Calculated properties

mBJ run on CuAg2TeS3I (space group Cm) finished: m_h* (harmonic average over directions) = 0.943 m₀
DFT (PBEsol) run on GeSi₂ (space group Imma), under 3 GPa finished: m_h* (harmonic average over directions) = 0.188 m₀
SCAN run on H₂Mg₂SiO₅ (space group Imm2), +2% biaxial strain parallel to (001), zero out-of-plane strain finished: m_h* (harmonic average over directions) = 6.262 m₀
DFT-LDA run on GeSiO₄ (space group P2), in the unit cell of SnSiO₄ finished: m_h* (harmonic average over directions) = 3.215 m₀
DFT (PBE) run on BaSrZnO₃ (barium strontium zinc oxide) (space group Imm2) (remark: doubtful) finished: m_h* (harmonic average over directions) = 1.570 m₀
DFT (PBEsol) run on In2GeSnO7 (space group Cm) finished: m_h* (harmonic average over directions) = 1.987 m₀
RPBE run on LaScAl₂O₆ (lanthanum scandium aluminum oxide) (space group Fm-3m) finished: m_h* (harmonic average over directions) = 0.739 m₀
DFT (PBEsol) run on CaScBiTe₂Se₂ (space group P2/m) finished: m_h* (harmonic average over directions) = 0.387 m₀
vdW-DF-cx run on YInO₃ (yttrium indium oxide) (space group R32) (remark: doubtful) finished: m_h* (harmonic average over directions) = 2.268 m₀
DFT (PBE) run on BaCu₂SnSe₄ (barium copper tin selenide) (space group Ama2), -2% equibiaxial strain in (001) (remark: doubtful) finished: m_h* (harmonic average over directions) = 1.188 m₀
DFT (PBE) run on SnC₂Si₉ (space group P3), -1% equibiaxial strain in (0001) finished: m_h* (harmonic average over directions) = 0.427 m₀, elastic strain energy = 3.051 meV per atom, direction-averaged in-plane stress σ_ip (positive for tension) = -2.768 GPa
DFT (PBE) run on LaCuHf₂O₆ (lanthanum copper hafnium oxide) (space group P4/mmm) (remark: doubtful) finished: m_h* (harmonic average over directions) = 3.434 m₀
GFN1-xTB (tight binding) run on GeSi₄C₅ (space group I-4m2), +2.4% equibiaxial strain in (001) (remark: doubtful) finished: m_h* (harmonic average over directions) = 0.819 m₀
LAK run on Mg3HgSTe3 (space group Pmm2), +0.5% uniaxial strain along [100] finished: m_h* (harmonic average over directions) = 0.465 m₀
DFT (PBEsol) run on InAlAs₂ (indium aluminum arsenide) (space group F-43m) finished: m_h* (harmonic average over directions) = 0.117 m₀
DFT (PBEsol) run on clinoenstatite (MgSiO3) (space group P21/c), +1.6% biaxial strain in the (010) plane, other dimensions held (remark: doubtful) finished: m_h* (harmonic average over directions) = 6.537 m₀